Calculated properties

When a neutral F interstitial in rhodochrosite (MnCO3) (R-3c) (40-atom cell, from the pure elements) is calculated with r²SCAN, the formation energy is -0.7 eV.